DFT results

Mo(110) surface with a 1/2 ML (2×1) oxygen overlayer in threefold sites, surface Mo atom (bonded to O and 10 Mo, and to O and C of the adsorbate; 1.1 Å below the adsorbate-free surface's top heavy atom) beside intact adsorbed Mo(CO)6, surface coverage 0.89 nm⁻² by r2SCAN on r2SCAN+rVV10 geometries (remark: at best metastable, as a reacted form is lower) -> Bader charge of Mo (ground state) 0.66 e, Bader charge of Mo (with the core hole, counting its charge) 0.20 e